Computed values

Formula	System	Theory	Remark	Result
Si(111), with one CH3 on each top Si atom	etch step (*Si)3Si(CH3) + HF(g) → (*Si)3SiF + CH4(g) (HF replacing CH3), 1.15 nm² cell	r2SCAN+rVV10	not checked against measurements	adsorption energy before reaction (negative if bound) -0.16 eV; reaction energy (from the separated reactants to the separated products) -1.43 eV; reaction energy (from the separated reactants to the adsorbed products, before desorption) -1.54 eV; desorption energy of the gaseous product 0.11 eV
low-cristobalite SiO2(101) with 4.9 single silanol groups per square nanometre	reaction O-H* + Si(nPr)(OMe)3 → O-Si(nPr)(OMe)2* + MeOH (first ligand exchange), lateral cell area of 1.63 nm²	RPBE//r2SCAN+rVV10	not checked against measurements	adsorption energy before reaction (negative if bound) -0.08 eV; reaction energy (from the separated reactants to the separated products) -0.11 eV; reaction energy (from the separated reactants to the separated products, at the best site found) 0.00 eV; reaction energy (from the separated reactants to the adsorbed products, before desorption) -0.07 eV; desorption energy of the gaseous product -0.04 eV